Computed values

Hf5Te6Se2 [C2/m] by r2SCAN => formation energy per atom -1.1 eV atom⁻¹
Tl2SeSO4F2 [Pm] by SevenNet-0 (machine-learned potential) => formation energy per atom -1.3 eV atom⁻¹
Ca2Ta2NiPd11 [I4/mmm] by N12 => formation energy per atom -0.5 eV atom⁻¹
Sn3GeSSe7 [Cm], 2D form, 1-layer by r2SCAN+D3(BJ) => formation energy per atom -0.3 eV atom⁻¹
Y4SiSbTe2 [P2/m] by vdW-DF-cx => formation energy per atom -1.3 eV atom⁻¹
Sb2SeTe2 [C2/m], 2D form, 1-layer by r2SCAN+D3(BJ) => formation energy per atom -0.1 eV atom⁻¹
Zr3Co2PtAl3 [P-62m] by r2SCAN => formation energy per atom -0.7 eV atom⁻¹
Zr4Co3NiSi4 [Pm] by MS-PBEl (remark: doubtful: it includes the strain energy of another functional's geometry) => formation energy per atom -0.8 eV atom⁻¹
tetragonal red lead by HSE06 (remark: doubtful: it includes the strain energy of another functional's geometry) => formation energy per atom -1.0 eV atom⁻¹ [measured: formation enthalpy = -718 kJ/mol, or -1.06 eV/atom (298 K)]
MoVS3Se [Cm] by SevenNet-l3i5 (machine-learned potential) (remark: doubtful: it includes the strain energy of another functional's geometry) => formation energy per atom -0.8 eV atom⁻¹
TiPdNiAu [I-4m2] by r2SCAN+rVV10 => formation energy per atom -0.5 eV atom⁻¹
HfPd5Al [P4/mmm] by PET-MAD-S 1.6 (machine-learned potential) => formation energy per atom -0.8 eV atom⁻¹
Sr2AuN [R-3m] by vdW-DF2 (remark: doubtful: it includes the strain energy of another functional's geometry) => formation energy per atom -0.9 eV atom⁻¹
Rb2AgCl7 [C2/m] by mBEEF (remark: doubtful: it includes the strain energy of another functional's geometry) => formation energy per atom -1.1 eV atom⁻¹
ScZr2Al3 [Imma] by PET-OMAD-S (machine-learned potential) => formation energy per atom -0.5 eV atom⁻¹
Cd4Sn4SeS5Te2 [I4mm] by r2SCAN => formation energy per atom -0.4 eV atom⁻¹
Cs2SeS2 [Cmc2_1] by PBEsol => formation energy per atom -0.9 eV atom⁻¹
Ca2LaAg2Al7 [R-3m] by optB88-vdW (remark: doubtful: it includes the strain energy of another functional's geometry) => formation energy per atom -0.4 eV atom⁻¹
Cd4ZnHgS6 [Cm] by LDA => formation energy per atom -0.7 eV atom⁻¹
In3GaTe2Se2 [Pm] by r2SCAN+D3(BJ) => formation energy per atom -0.5 eV atom⁻¹
Cs2Br2ClF3 [P3m1] by HSE06 => formation energy per atom -1.7 eV atom⁻¹
YO2 [C2/m] by r2SCAN => formation energy per atom -3.2 eV atom⁻¹
Sr2HfPbO6 [P2_1/c] by r2SCAN => formation energy per atom -2.8 eV atom⁻¹
Cr23C6-type Co20Al3B6 by HSE06 (remark: doubtful: it includes the strain energy of another functional's geometry) => formation energy per atom -0.1 eV atom⁻¹